With DFT-r2SCAN, we obtain for crystalline MoV on top of HfO2, interfacial oxygen 4.5 nm⁻² (remark: a learned potential made the glass) a work function of the separated electrode of 5.087 eV and an unrelaxed Wad of 2.916 J/m^2.
With DFT-r2SCAN, we obtain for crystalline W3MoN4 on top of Al2O3, interfacial oxygen 4.5 nm⁻² (remark: a learned potential made the glass) a work function of the separated electrode of 5.847 eV.
With DFT-r2SCAN, we obtain for MnTc on amorphous ZrO2 (remark: a learned potential made the glass) a work function of the separated electrode of 4.276 eV and an unrelaxed Wad of 2.702 J/m^2.
Calculations on largely disordered LaNb on top of HfSiO4, interfacial oxygen 2 nm⁻² with DFT-r2SCAN (remark: a learned potential made the glass) yield a work function of the separated electrode of 2.603 eV and an unrelaxed Wad of 3.271 J/m^2.
With DFT-r2SCAN, we obtain for AgHf on top of ZrO2 (remark: a learned potential made the glass) a work function of the separated electrode of 3.682 eV and an unrelaxed Wad of 2.639 J/m^2.
Calculations on crystalline Zr3TiN4 on amorphous HfSiO4 with 7 O/nm² between them with DFT-r2SCAN (remark: a learned potential made the glass) yield a work function of the separated electrode of 4.264 eV.
With DFT-r2SCAN, we obtain for crystalline ZrC on amorphous ZrO2 with 4.5 O/nm² between them (remark: a learned potential made the glass) a work function of the separated electrode of 4.746 eV.
Calculations on crystalline TaWN2 on top of HfSiO4, interfacial oxygen 7 nm⁻² with DFT-r2SCAN (remark: a learned potential made the glass) yield a work function of the separated electrode of 6.140 eV.